{"compound": "α-cristobalite SiO2(101) with 4.9 single silanols per nm²", "system": "band of the torsion of OH bonded to Hf (the lower in wavenumber of 2 such; one mode per cell) at the reacting site after the step O-Hf(C5H5)(NMe2)(OH)* + H2O → O-Hf(C5H5)(OH)2* + HNMe2 (earlier: HfCp(NMe2)3 binds at O-H and loses NMe2 as HNMe2, then H2O replaces the grafted group's NMe2 with OH, releasing HNMe2), 1.6 nm² cell", "method": "DFT (PBEsol)", "remark": "such values missed their lab check in r2SCAN+rVV10; the product may have lower forms; less sure, as it couples to atoms that were held", "ω_harm [cm-1]": 517}